Computed values

Compound, Case, Method, Remark, Result
monoclinic gallium oxide, "Fe at the Ga position neighboring Ca at the Ga position, q = +1, S = 3/2, 6-fold and 6-fold coordinated Ga sites with mean O–Ga distances of 2.00 and 2.00 Å, approximate C1 symmetry", DD-PBE0 on HSE06 geometries, the ground state is unsure, net spin on all the Ca atoms 0.00 electrons; net spin on all the Fe atoms 2.84 electrons; net spin on all the Ga atoms 0.02 electrons; net spin on all the O atoms 0.14 electrons
monoclinic hafnium oxide, "N at the O position neighboring Ca at the Hf position, S = 1/2 center of charge -2 and roughly C1 symmetry, on the O site coordinated by 4 Hf at 2.20 Å on average", r²SCAN on HSE06 geometries, -, net spin on all the Ca atoms 0.03 electrons; net spin on all the Hf atoms -0.01 electrons; net spin on all the N atoms 0.81 electrons; net spin on all the O atoms 0.17 electrons